[DFT-HSE06] TlInF4 in Cmcm: magnetization M = 0.00 μB per atom
[DFT-r2SCAN] Li2AuIn in F-43m: magnetization M = 0.00 μB per atom